Crystal; Symmetry; System; Method; Remark; γ_surf [J m-2]
InBF4 (indium(I) tetrafluoroborate); Pnma, no. 62; (403) surface; r2SCAN+rVV10; -; 0.20
(001)-oriented LiAl5Sb4Te2 surface; Cm, no. 8; -; r2SCAN+rVV10; may be polar; 0.68
Cu2ZnSiS4; Pc; (011) surface; r²SCAN; -; 0.40
(10-10)-oriented NiAg2Sn3 surface; P63/mmc, no. 194; non-spin-polarized; r2SCAN+rVV10; -; 1.06
(111)-oriented LiPtAl2 surface; Fm-3m, no. 225; -; r²SCAN; -; 1.27
AgCr2F7; P-1; (011) surface; r²SCAN; may be polar; 0.70
(110)-oriented Mg4TiPd5 surface; Cmmm, no. 65; -; r²SCAN; -; 1.40
PbVO3; P4mm; (110) surface; r2SCAN+rVV10; -; 1.04
(001)-oriented Y7As3Se6 surface; C2/m, no. 12; -; r2SCAN+rVV10; -; 0.76
(100)-oriented CdGa7Al7PbAs16 surface; C2, no. 5; -; r²SCAN; -; 0.76
ErScNi; Pm; (001) surface, no spin; r2SCAN+rVV10; -; 1.35
(0001)-oriented PbSnNb2S4 surface; P3m1, no. 156; -; r²SCAN; -; 0.07
(103)-oriented LiCuGa2S4 surface; I-42m, no. 121; -; r²SCAN; -; 0.58
(21-2)-oriented TlGa9(OH)10F20 surface; P-1, no. 2; -; r²SCAN; -; 0.65
ottemannite Sn2S3; Pnma; (102) surface; r2SCAN+rVV10; -; 0.31
(100)-oriented Na3CuAl4O8 surface; P1, no. 1; -; r²SCAN; -; 1.37
Ca4Rh3H12; Im-3m; (110) surface, another cut; r²SCAN; -; 0.89
Rh3Pt8Ge; P-3m1; (0001) surface; r²SCAN; -; 1.47
(131)-oriented La3GaO6 surface; Cmc21, no. 36; -; r²SCAN; -; 1.09
(110)-oriented ZrIr2Zn surface; Fm-3m, no. 225; -; r²SCAN; -; 2.14
(301)-oriented FeIr8 surface; I4/mmm, no. 139; -; r²SCAN; -; 2.43
SrRu2O4; P21/m; (101) surface; r²SCAN; -; 0.94
OsSbAs; Pmn21; (011) surface; r2SCAN+rVV10; may be polar; 1.74
(010)-oriented Cs5RbPtTe2 surface; Pm, no. 6; -; r2SCAN+rVV10; may be polar; 0.31